Calculations on ScGaAl₂O₆ (scandium gallium aluminum oxide) (space group R3, rhombohedral) with MACE-MPA-0 (machine-learned potential) yield an average volume per atom of 9.7 A^3/atom.
Calculations on In₂Ga₃AlAs₆ (indium gallium aluminum arsenide) (space group P3m1, trigonal) with DFT-r2SCAN yield an average volume per atom of 24.6 A^3/atom.
With rigid-ion Morse (force field), we obtain for MgZnGe₄O₁₀ (space group Amm2, orthorhombic) an average volume per atom of 10.7 A^3/atom.
With SCAN, we obtain for cubic perovskite GeTiO₃ an average volume per atom of 11.5 A^3/atom.